Calculated properties

Crystal  Case  Method  Remark  Ga segregation energy relative to the film centre, negative when favourable [eV per Ga]
a free-standing (-111) film of 6 cation layers cut from monoclinic (P21/c) ZrO2  bare, doped with 2 Ga for Zr and 1 O vacancy per 44 Å² cell, dopants in the second cation layer  one-shot HSE06 on r2SCAN+rVV10 orbitals and geometries  the same calculation in r2SCAN+rVV10 missed its lab check  -0.238